First-principles data

Compound  Space group  System  Method  Remark  E(α = 1 μm⁻¹) with SOC [eV]
Mg1 N2 Zr1  I4₁/amd  gap: HSE06, wavelength: 589, thickness: 500  r2SCAN with spin-orbit coupling, by independent particles and with the shift to HSE06's gap, where absorption reaches 1 per μm  1.02 eV above the gap  2.57